Q: What does DFT (r2SCAN) give for La4Mg3 in I4/mmm, tetragonal?
A: The V/N is 32 Å3/atom.